Simulation summary

Calculations on CrNbSe4 (P-6m2, hexagonal) with DFT-PBE (remark: doubtful) yield an electronic DOS in a window of about ±0.2 eV centered on the Fermi energy of 0.482 states/eV per atom.